compound & space group & case & method & γ$_{surf}$ [J/m2] \\
\hline
PdAl$_2$ & Fm$\bar{3}$m & (110) surface plane, slab thickness = 18.7 Å & PET-OMat-S (machine-learned potential) & 1.1 \\